ordered SrIn0.5Al0.5 (Amm2) / r²SCAN / reflectance (450 nm) 52 % / reflectance (550 nm) 49 % / reflectance (633 nm) 50 % / reflectance (650 nm) 53 %
Ba2CaPo3 (P-3m1) / r2SCAN+rVV10 / quadrupole coupling size (Ca) 0.440 MHz / highest NQR line (Ca) 0.094 MHz